First-principles data

## HfS2 (P-3m1) with P on 5.56% of the S sites (1.7×10²¹ cm⁻³), neutral dopants periodically arranged in the layered bulk, cell fixed to the undoped r2SCAN+rVV10 one, spin-orbit interaction omitted
LAK on r²SCAN+rVV10 geometries results
remark: not checked against measurements; the valence band edge is ill-defined
calculated VBM-referenced mean energy of the in-gap impurity band (IB) for minority spin: 0.26 eV
calculated minority-spin in-gap impurity band minimum (energy above the VBM): -0.06 eV
calculated energy from the top of the valence band to the top of the minority-spin impurity band within the bandgap: 0.58 eV
occupancy of the minority-spin in-gap impurity band: 22 %
proportion of the impurity-induced minority-spin gap states residing on phosphorus: 31 %
weight of the minority-spin in-gap impurity band on the neighbors of P: 19 %

## bare zinc-blende ZnS(110), etch step F2(g) → F (on 1 S) + F (on 1 Zn) (F2 breaking its F-F bond), 1.22 nm² cell
ωB97M-V//r²SCAN+rVV10 results
remark: not checked against measurements
energy of reaction, separated reactants to product: -3.34 eV